{"formula": "Sc-doped wurtzite GaN with Sc on 25% of cation sites", "case": "(0001) film at -2% biaxial strain, one quasi-random Ga36Sc12N48 cell", "xc": "r2SCAN", "remark": "not checked against measurements", "low-frequency dielectric constant for E ⊥ c, clamped cell": 10.08, "static k value along c at fixed strain": 11.74}
{"formula": "the reaction Co(EtCp)2* → Co(cyclo[C(CHCH3)CHCHCHCH])(EtCp)* + H* on Co(0001)", "xc": "RPBE//rev-vdW-DF2", "remark": "the reactant is unbound in this method, so this means little; the top lies below the separated reactants or products", "activation energy from the adsorbed reactant [eV]": 0.98}
{"formula": "amorphous C₉₆H₅₄ (a-C:H, [H] = 36 at.%)", "case": "reaction C=C + HF → C(F)-CH of one molecule with one C=C bond, at one 1.35 Å bond picked as typical, with the attacked C bonded to 3 C, and the double bond's other C to 1 H and 2 C at angles of 120° and 124° to the bond", "xc": "r²SCAN+rVV10", "remark": "this method missed its lab check on reaction energies; the glass is a bond-switching model", "reaction Gibbs energy at 25 °C and 1 bar partial pressure of each gas [eV]": 0.43, "reaction Gibbs energy at 400 °C and 1 bar partial pressure of each gas [eV]": 1.05, "reaction Gibbs energy at 900 °C and 1 bar partial pressure of each gas [eV]": 1.87}
{"formula": "amorphous SiO₂ with 4.1×10¹⁴ OH/cm²", "case": "reaction O-[C3H9Si]* + Si2Cl6 → O-Si(SiCl3)Cl2* + [C3H9Si]Cl at a full inhibitor layer of (dimethylamino)trimethylsilane (bound by SiMe3(NMe2) + H* → SiC3H9* + C2H7N; 2.8 per nm²), less one molecule per cell,, 1.45 nm² cell, gas at 10 Pa", "xc": "transition-state theory on r²SCAN+rVV10", "remark": "not checked against measurements; a higher saddle may lie on the way; one patch of a glass that a learned potential made; the slab has a lower form; with estimated vibrations", "log10 of net reaction events per site per second at 250 °C, disregarding competing reactions": -20.5, "log10 of net reaction events per site per second at 400 °C, disregarding competing reactions": -16.3, "log10 of net reaction events per site per second at 550 °C, disregarding competing reactions": -13.5}